DFT results

Compound; Symmetry; Method; Enthalpy of formation [eV per atom]
ordered AlI0.5Br0.5; C2/m, no. 12; optPBE-vdW; -0.69